Calculated properties

VCoCu (I4mm) by PBE -> ΔE_f 0.00 eV atom⁻¹
Sr4PdPb (Pmn2_1) by vdW-DF-cx (remark: doubtful: it includes the strain energy of another functional's geometry) -> ΔE_f -0.52 eV atom⁻¹
hexagonal FeGe by PBE -> ΔE_f -0.12 eV atom⁻¹
Ta3NbV2AsP5 (Cm) by MACE-MPA-0 (machine-learned potential) -> ΔE_f -0.79 eV atom⁻¹
ordered Sc0.75In0.25N (Pmmm) by PET-OMAD-S (machine-learned potential) -> ΔE_f -1.50 eV atom⁻¹
ordered TiAl0.5Ga0.5O3 (R3) by PBE (remark: doubtful: it includes the strain energy of another functional's geometry) -> ΔE_f -2.51 eV atom⁻¹
ordered Ta0.25Nb0.75SSe (P3m1) by LDA (remark: doubtful: it includes the strain energy of another functional's geometry) -> ΔE_f -1.10 eV atom⁻¹
CoB (Pnma) by PBE (remark: doubtful: it includes the strain energy of another functional's geometry) -> ΔE_f -0.38 eV atom⁻¹
Al6AsP2Sb3 (Cm) by PBEsol (remark: doubtful: it includes the strain energy of another functional's geometry) -> ΔE_f -0.26 eV atom⁻¹
TiSnS4 (P2/m), free-standing 2D crystal, 1 monolayer by SevenNet-l3i5 (machine-learned potential) (remark: doubtful: it includes the strain energy of another functional's geometry) -> ΔE_f -0.81 eV atom⁻¹
AlInGa4Se6, free-standing 2D crystal by PBE -> ΔE_f -0.61 eV atom⁻¹
B1 RbBr by PBE -> ΔE_f -1.85 eV atom⁻¹ [experimental value: formation enthalpy = -394.6 kJ/mol (cubic, 298 K)]
Ta2S5 (C2/m) by PET-OMat-S (machine-learned potential) (remark: doubtful: it includes the strain energy of another functional's geometry) -> ΔE_f -0.80 eV atom⁻¹
ordered Mg0.8Zn0.2O (Immm) by PBEsol -> ΔE_f -2.54 eV atom⁻¹
SrN2 (I4/mmm) by PBEsol (remark: doubtful: it includes the strain energy of another functional's geometry) -> ΔE_f -0.60 eV atom⁻¹
ordered Mg0.5Cd0.5S (R-3m) by PET-MAD-S 1.6 (machine-learned potential) -> ΔE_f -1.22 eV atom⁻¹
Li4Se3S (P3m1) by LDA -> ΔE_f -0.94 eV atom⁻¹
TiNiSi2 (P4/mmm) by SCAN (remark: doubtful: it includes the strain energy of another functional's geometry) -> ΔE_f -0.46 eV atom⁻¹
In2SbCl (P-6m2) by rev-vdW-DF2 -> ΔE_f -0.25 eV atom⁻¹
delta-GaSe by LDA (remark: doubtful: it includes the strain energy of another functional's geometry) -> ΔE_f -0.57 eV atom⁻¹ [experimental value: GaSe (phase not stated): formation enthalpy = -35 kcal/mol (298 K, combustion calorimetry)]
dolomite-type BaB2TiO6 by PBEsol (remark: doubtful: it includes the strain energy of another functional's geometry) -> ΔE_f -2.86 eV atom⁻¹
ordered In0.25Ga0.75As0.5Sb0.5 (R3m) by PBE -> ΔE_f -0.21 eV atom⁻¹
Fe2Co2PdPtNi2 (R3m) by PBE -> ΔE_f 0.05 eV atom⁻¹
AlB2N3, free-standing 2D crystal by PBE+D4 -> ΔE_f -1.00 eV atom⁻¹
rock-salt TiN (Fm-3m) by PBEsol -> ΔE_f -1.95 eV atom⁻¹ [experimental value: formation enthalpy = -338 kJ/mol (rock-salt (B1), 293 K)]
MgCd2Cl6 (P-31m) by PBE+D3(BJ) -> ΔE_f -1.48 eV atom⁻¹
PtCu4 (R-3m) by MACE-MPA-0 (machine-learned potential) -> ΔE_f -0.05 eV atom⁻¹
theta-Al2O3 by WC (remark: doubtful: it includes the strain energy of another functional's geometry) -> ΔE_f -3.06 eV atom⁻¹ [experimental value: Al2O3 (phase not stated): formation enthalpy = -1676 kJ/mol (298.15 K)]
Cd3Te2Se (Cm) by PBE+D3 (remark: doubtful: it includes the strain energy of another functional's geometry) -> ΔE_f -0.46 eV atom⁻¹
As2Se3 (C2/m) by SCAN (remark: doubtful: it includes the strain energy of another functional's geometry) -> ΔE_f -0.12 eV atom⁻¹ [experimental value: As2Se3 (phase not stated): formation enthalpy = -102.6 kJ/mol]
HfNb2MnP2 (Pmn2_1) by PBEsol -> ΔE_f -0.83 eV atom⁻¹
MgZnO2 (Pmn21) by PBE+D4 (remark: doubtful: it includes the strain energy of another functional's geometry) -> ΔE_f -2.06 eV atom⁻¹